When Li4BaSb2 (R-3m) is calculated with DFT (r2SCAN), the formation energy is -0.94 eV/atom.

We ran SevenNet-0 (machine-learned potential) on Na3H2F (I4/mmm) and found that its formation energy is -1.02 eV/atom.

We ran BLYP on tetragonal Zr3Pt4Sb4 (No. 121) (remark: doubtful: it includes the strain energy of another functional's geometry) and found that its formation energy is -0.83 eV/atom.

We ran MACE-MPA-0 (machine-learned potential) on monoclinic LiCu2VS3Se (No. 8) and found that its formation energy is -0.74 eV/atom.

We ran SevenNet-0 (machine-learned potential) on Fe3As2 (P-3m1) and found that its formation energy is -0.05 eV/atom.

We ran DFT (LDA) on rhombohedral Zn3InGaSe6 (No. 160) (remark: doubtful: the cells may differ in a second way, such as a distortion that only some of them made, so their differences needn't come from the stated change) and found that its formation energy is -0.51 eV/atom.

We ran DFT (r2SCAN) on MoSSe (P3m1) (remark: doubtful: it includes the strain energy of another functional's geometry) and found that its formation energy is -0.86 eV/atom.

We ran r²SCAN+SOC on Sc2ZrZn (P4mm) and found that its formation energy is -0.16 eV/atom.